formula & space group & theory & result \\
\hline
U2RuC2 & I4/mmm & r²SCAN & E$_{surf}$ for the lowest-energy termination of the most easily formed face 1.66 J/m²; work function of the most stable termination of the lowest-energy surface 2.76 eV \\
Ca$_3$MgIn$_2$ & Cmmm & r²SCAN & E$_{surf}$ for the lowest-energy termination of the most easily formed face 0.66 J/m²; work function of the most stable termination of the lowest-energy surface 3.13 eV \\
LaZnSbO & P4/nmm & r²SCAN & E$_{surf}$ for the lowest-energy termination of the most easily formed face 0.54 J/m² \\
U$_2$Pt$_2$In & P4/mbm & r²SCAN & E$_{surf}$ for the lowest-energy termination of the most easily formed face 1.13 J/m² \\
YB$_6$ & Pm$\bar{3}$m & r²SCAN+rVV10 & E$_{surf}$ for the lowest-energy termination of the most easily formed face 1.63 J/m²; work function of the most stable termination of the lowest-energy surface 4.24 eV \\
SrSn & Cmcm & r²SCAN+rVV10 & E$_{surf}$ for the lowest-energy termination of the most easily formed face 0.49 J/m²; work function of the most stable termination of the lowest-energy surface 2.09 eV \\
Ti$_{10}$Ge$_3$As$_3$ & P$\bar{6}$2m & r²SCAN+rVV10 & E$_{surf}$ for the lowest-energy termination of the most easily formed face 1.31 J/m²; work function of the most stable termination of the lowest-energy surface 4.14 eV \\
Sc$_4$GeTe$_3$ & Cmmm & r²SCAN & E$_{surf}$ for the lowest-energy termination of the most easily formed face 0.49 J/m² \\
6H-CaAlSi & - & r²SCAN & E$_{surf}$ for the lowest-energy termination of the most easily formed face 0.91 J/m²; work function of the most stable termination of the lowest-energy surface 4.30 eV \\
Ta$_5$W & C2/m & GGA-PBEsol & E$_{surf}$ for the lowest-energy termination of the most easily formed face 2.62 J/m²; work function of the most stable termination of the lowest-energy surface 4.89 eV \\
ScMn$_2$Al$_5$ & I4/mmm & r²SCAN & E$_{surf}$ for the lowest-energy termination of the most easily formed face 1.48 J/m²; work function of the most stable termination of the lowest-energy surface 3.70 eV \\
InTi$_4$N$_3$ & P6$_3$/mmc & r²SCAN & E$_{surf}$ for the lowest-energy termination of the most easily formed face 1.84 J/m²; work function of the most stable termination of the lowest-energy surface 3.37 eV \\
La$_2$ZnSb$_4$ & P$\bar{4}$m2 & r²SCAN & E$_{surf}$ for the lowest-energy termination of the most easily formed face 0.56 J/m² \\
Mn$_7$ZnN$_2$ & P4/mmm & r²SCAN+rVV10 & E$_{surf}$ for the lowest-energy termination of the most easily formed face 1.41 J/m²; work function of the most stable termination of the lowest-energy surface 3.73 eV \\
Ba$_4$Pd & P2/m & r²SCAN+rVV10 & E$_{surf}$ for the lowest-energy termination of the most easily formed face 0.33 J/m²; work function of the most stable termination of the lowest-energy surface 2.43 eV \\
Sc7As2Te2 & Imm2 & r²SCAN & E$_{surf}$ for the lowest-energy termination of the most easily formed face 0.48 J/m²; work function of the most stable termination of the lowest-energy surface 4.15 eV \\